compound & space group & method & result \\
\hline
Cm2WN4 & Fddd, no. 70 & DFT-r2SCAN & n-type DOS effective mass 0.41 mₑ; effective conduction band density of states (300 K) 6.5e+18 cm^-3; energy offset of the next same-spin conduction band 1.21 eV; valence-band hole effective mass 1.8 mₑ; density of states effective mass of holes 3.1 mₑ; N_v at 300 K 1.4e+20 cm^-3 \\
C32H30N6O6V2 & P-1, no. 2 & r2SCAN+rVV10 shifted to the HSE06 gap & n (λ = 589 nm, E at 57° to c) 1.79; RI at 589 nm (vibration direction 31° from a) 1.87; index of refraction at 25° to the b-axis for a wavelength of 589 nm 2.10 \\
Y2Pt4InAl3 & P-4m2, no. 115 & DFT-r2SCAN & Drude plasma frequency 4.13 eV; root-mean-square Fermi velocity 4.80 ×10⁵ m/s; λ × ρ_0 15.3 ×10⁻¹⁶ Ω m²; minimum plasma energy ħω_p 2.44 eV; maximum plasma frequency 4.76 eV; product of bulk resistivity and mean free path (ρ_0λ) along the optimal axis 11.4 ×10⁻¹⁶ Ω m² \\
La2ZnSe & Cmcm, no. 63 & r2SCAN+rVV10 & (ρλ)_max (worst transport axis) 355 ×10⁻¹⁶ Ω m² \\